Calculated properties

1. O vacancy in an O-enriched stack of amorphous SiO2 between W(110) electrodes, 1.8 extra O per nm², site coordinated to 1 Si and 2 W, 1.7 Å from the electrode's surface plane at interface 2, 8.8×10¹³ cm⁻²: hybrid DFT (HSE06) (remark: one site in one model; includes a wider rearrangement of the stack; not checked against measurements) defect formation energy, E_F set by the metal electrode, μ from the total energy of the O2 molecule 3.77 eV, energy change on transferring O from this site to an interstitial site within the gate metal (negative if favorable) 4.64 eV, ΔE for O transfer from this site to the nearest interface (negative = exothermic) -0.02 eV
2. O vacancy in an a-HfO2 stack contacted on both sides by TiN(001) electrodes, 6.2 angstrom from the electrode's outer atomic plane at interface no. 1, inside non-crystalline HfO2, bonding partners 3 Hf, 8.6×10¹³ per square centimetre: DFT (r2SCAN) (remark: one site in one model; includes a wider rearrangement of the stack; a lone defect's would differ; not checked against measurements) defect formation energy, E_F set by the metal electrode, μ from the total energy of the O2 molecule 6.02 eV, energy change on transferring O from this site to an interstitial site within the gate metal (negative if favorable) 7.61 eV, energy cost of moving oxygen from this site into an existing nitrogen vacancy in the electrode (negative when favourable) 1.39 eV, ΔE for O transfer from this site to the nearest interface (negative = exothermic) 1.85 eV
3. interstitial N in a stack of amorphous SiO2 between TiN(001) electrodes with 1.7 extra O per nm², 2.0 Å from the outermost atomic plane of the electrode at interface 1, 8.6×10¹³ cm⁻²: LAK (remark: one site in one model; not checked against measurements) defect formation energy, E_F set by the metal electrode, μ from the total energy of the N2 molecule -0.09 eV
4. substitutional F_O in the a-HfO2-based stack between W(110) electrodes, O excess 6.2 nm⁻², site coordinated to 1 Hf and 2 W, 1.6 Å from the electrode's surface plane at interface 1, 8.8×10¹³ cm⁻²: LAK (remark: one site in one model; not checked against measurements) formation energy at the metal gate Fermi level, chemical potentials from F2 and O2 molecules 0.46 eV
5. an O vacancy in a stack of amorphous Al2O3 between TiN(001) electrodes, 5.3 Å from the electrode's outer plane at interface 2, in the amorphous Al2O3, at a site bonded to 3 Al, 8.6×10¹³ per cm²: DFT (r2SCAN) (remark: one site in one model; not checked against measurements) defect formation energy, E_F set by the metal electrode, μ from the total energy of the O2 molecule 6.04 eV, scavenging energy of this site's O into the electrode onto an inner N site, the displaced N moving towards or into the interface (negative if favorable) 6.74 eV, energy cost of moving oxygen from this site into an existing nitrogen vacancy in the electrode (negative when favourable) 1.43 eV, ΔE for O transfer from this site to the nearest interface (negative = exothermic) 1.64 eV
6. Ti on Hf's site in a stack of orthorhombic Hf0.5Zr0.5O2 between TiN(111) electrodes with 5.6 more O per nm², 3.0 Å from the electrode's outer plane at interface 1, in the orthorhombic Hf0.5Zr0.5O2, at a site bonded to 7 O, 6.3×10¹³ per cm²: LAK (remark: one site in one model; not checked against measurements) formation energy at the electrode's Fermi level (against hcp Ti and hcp Hf) -0.08 eV
7. V_N in an a-ZrO2 stack with TiN(001) electrodes on both sides and 5.2 excess O/nm², depth in electrode 4.3 Å (from interface 1), coordination 6 Ti, sheet density 8.6×10¹³ cm⁻²: hybrid DFT (HSE06) (remark: one site in one model; not checked against measurements) defect formation energy, E_F set by the metal electrode, μ from the total energy of the N2 molecule 2.90 eV
8. N on O's site in a stack of orthorhombic Hf0.5Zr0.5O2 between W(001) electrodes, 1.9 Å from the electrode's outer plane at interface 1, at a site bonded to 2 Hf + 1 W, 7.5×10¹³ per cm²: hybrid DFT (HSE06) (remark: one site in one model; not checked against measurements) formation energy at the metal gate Fermi level, chemical potentials from N2 and O2 molecules 2.76 eV
9. interstitial O in a stack of amorphous Al2O3 between Mo(110) electrodes with 6.2 more O per nm², 3.5 Å from the electrode's outer plane at interface 1, in the amorphous Al2O3, 8.9×10¹³ per cm²: hybrid DFT (HSE06) (remark: one site in one model; the defect moves or rebonds away from this site; only one void was searched; not checked against measurements) defect formation energy, E_F set by the metal electrode, μ from the total energy of the O2 molecule -4.48 eV
10. Cl-for-O substitution in the TaN(001)/a-Al2O3/TaN(001) stack (excess O: 4.8 nm⁻²), site coordinated to 2 Al and 1 Ta, 2.0 Å from the electrode's surface plane at interface 1, 8.0×10¹³ cm⁻²: DFT (PBEsol) (remark: one site in one model; not checked against measurements) formation energy at the metal gate Fermi level, chemical potentials from Cl2 and O2 molecules 3.44 eV
11. interstitial H in a stack of amorphous HfO2 between TaN(001) electrodes with 4.8 extra O per nm², 3.2 Å deep in the electrode from interface 1, areal density 8.0×10¹³ cm⁻²: LAK (remark: one site in one model; includes a wider rearrangement of the stack; not checked against measurements) defect formation energy, E_F set by the metal electrode, μ from the total energy of the H2 molecule 0.47 eV
12. Al replacing Hf in the TaC(001)/m-HfO2(001)/TaC(001) MIM stack, site coordinated to 1 C and 5 O, 2.2 Å from the electrode's surface plane at interface 1, 7.5×10¹³ cm⁻²: DFT (r2SCAN) (remark: one site in one model; not checked against measurements) ΔH_f at the electrode Fermi level vs. fcc Al and hcp Hf 1.39 eV
13. interstitial N in a stack of amorphous SiO2 between Ru(0001) electrodes with 1.1 more O per nm², 1.0 Å from the electrode's outer plane at interface 1, 10.5×10¹³ per cm²: hybrid DFT (HSE06) (remark: one site in one model; its own relaxation would lower it; run without spin; not checked against measurements) defect formation energy, E_F set by the metal electrode, μ from the total energy of the N2 molecule -1.41 eV
14. an O vacancy in a stack of monoclinic HfO2(010) between Mo(110) electrodes with 5.6 more O per nm², 4.3 Å from the electrode's outer plane at interface 2, in the monoclinic HfO2, at a site bonded to 4 Hf, 9.4×10¹³ per cm²: hybrid DFT (HSE06) (remark: one site in one model; only metastable here; not checked against measurements) defect formation energy, E_F set by the metal electrode, μ from the total energy of the O2 molecule 6.29 eV, energy change on transferring O from this site to an interstitial site within the gate metal (negative if favorable) 5.78 eV, ΔE for O transfer from this site to the nearest interface (negative = exothermic) 2.53 eV
15. La replacing Hf in the Ti3AlC(001)/m-HfO2(001)/Ti3AlC(001) MIM stack, in m-HfO2, 8.3 Å from the outermost atomic plane of the electrode at interface 2, coordinated by 7 O, 7.5×10¹³ cm⁻²: DFT (r2SCAN) (remark: one site in one model; far spins add noise; not checked against measurements) formation energy at the electrode Fermi level, referenced to dhcp La and hcp Hf 0.37 eV
16. interstitial F in a stack of amorphous SiO2 between Mo(110) electrodes with 1.8 more O per nm², 2.8 Å deep in the electrode from interface 1, areal density 8.9×10¹³ cm⁻²: DFT (r2SCAN) (remark: one site in one model; includes a wider rearrangement of the stack; not checked against measurements) defect formation energy, E_F set by the metal electrode, μ from the total energy of the F2 molecule 0.91 eV
17. W on Al's site in a stack of amorphous Al2O3 between W(110) electrodes with 6.2 more O per nm², 2.4 Å from the electrode surface plane at interface 1, coordinated by 4 O, 8.8×10¹³ cm⁻²: LAK (remark: one site in one model; includes another atom's leaving its site; not checked against measurements) formation energy at the electrode's Fermi level (against bcc W and fcc Al) 5.34 eV
18. interstitial O in a stack of amorphous Ta2O5 between TiN(001) electrodes, 1.9 Å from the electrode's outer plane at interface 1, 8.6×10¹³ per cm²: DFT (PBEsol) (remark: one site in one model; the defect moves or rebonds away from this site; not checked against measurements) defect formation energy, E_F set by the metal electrode, μ from the total energy of the O2 molecule -3.03 eV